First-principles data

| Compound | Theory | Remark | ΔE$_{hop}$, easy direction [eV] |
|---|---|---|---|
| single Cu adatom on Cu(111) with 25% of the surface-layer atoms replaced by Mn | DFT (PBEsol) | not checked against measurements; the added element's arrangement is assumed | 0.253 |
| single Co adatom on the Ru(0001) surface alloy with 25 at.% Sn in the outermost layer | RPBE | not checked against measurements; the added element's arrangement is assumed | 0.740 |
| single Ru adatom on the W(110) surface alloy with 25 at.% Mo in the outermost layer | RPBE | not checked against measurements; the added element's arrangement is assumed | 0.930 |